First-principles data

potassium thallium oxide KTlO in C2/m, monoclinic, (010) slab, 5.4 Å film
functional: DFT-PBEsol
conduction band minimum below the vacuum level: 2.49 eV

Sr2CuGa intermetallic in R3m, rhombohedral, (11-20) slab, 6.5 Å film
functional: HISS
remark: doubtful: it includes the strain energy of another functional's geometry
surface energy σ: 0.62 J/m2

FeCoPtNi5 in P4/mmm, neutral Fe vacancy, 32-atom cell
functional: DFT-PBEsol
average outward relaxation of the first-neighbor shell around the defect: -0.016 Å
maximum displacement of a host atom from its unrelaxed position: 0.024 Å

Ti2Mo3 intermetallic in R-3m, rhombohedral, (11-20) slab, 13.2 Å film
functional: BEEF-vdW
work function φ: 4.71 eV

(001)-oriented Al surface in P4132, cubic, 5.2 Å film
functional: mBEEF
theoretical Eg: 0.00 eV
experiment: bulk Al (Fm-3m): band gap 0 eV (a metal, no gap)

Y3PbC in Pm-3m
functional: N12
density of states N(E) averaged over approximately EF ± 0.4 eV: 0.440 states/eV per atom
G_VRH: 64.27 GPa
Young's modulus E in the Hill approximation: 152.9 GPa
second-order elastic constant C11: 181.8 GPa
second-order elastic constant C12: 32.25 GPa
second-order elastic constant C44: 58.07 GPa

Cr3PtAu4 intermetallic in Cmmm, orthorhombic
functional: DFT-PBEsol
remark: not the ground state; doubtful: it relaxed to a cell whose proportions differ from the given one's by over 8%
K0: 150 GPa

(100)-oriented SnAg2BaS2Se2 surface in C2, monoclinic, 12.3 Å film
functional: DFT-HSE06
IP: 5.45 eV

copper manganese sulfide CuMn2S4 in I41/amd, tetragonal
functional: DFT-PBEsol
density of states N(E) averaged over approximately EF ± 0.4 eV: 0.470 states/eV per atom
spin polarisation near the Fermi level: -57.31 %
maximum local spin moment: 2.364 Bohr magnetons

zinc-blende MgSe in F-43m, Pt substituting for Mg, 1 in 27
functional: DD-r2SCANH
net μ_spin per cell: 2 Bohr magnetons
maximum local spin moment: 1.093 Bohr magnetons

scandium bismuth ruthenium oxide ScBiRu2O6 in R3, rhombohedral
functional: DFT-r2SCAN
remark: doubtful: the average over energy may be far from the value at the Fermi level itself, and can even change the other way
density of states N(E) averaged over approximately EF ± 0.4 eV: 0.658 states/eV per atom

(001)-oriented TiRb2Br4I2 surface in C2/m, monoclinic, 12.4 Å film
functional: DFT-PBEsol
theoretical lowest direct bandgap: 1.201 eV